DFT results

formula & case & functional & energy per atom referenced to the P3m1 structure [meV per atom] \\
\hline
6H-SiC & relaxed from P63mc & PBEsol & -0.36 \\